Computed values

Formula, Case, Theory, Remark, net Ru growth per cycle at 100 °C [atoms/nm²]
"thermal ALD of Ru on Ru(0001) from Ru(dmpd)2, then O3, then H2", "doses: 10 Pa for 2 s then 100 Pa for 10 s then 100 Pa for 10 s, with 5 s purges, dmpd: 2,4-dimethylpentadienyl", a mean-field microkinetic model on RPBE//rev-vdW-DF2 (worse than guessing on published processes), "this model missed its lab check; the model has no sink for the precursor's carbon, so any that stays limits growth; no growth of Ru, with solid RuO2 favoured; that may be false, as this functional puts deposition too far uphill", 0.00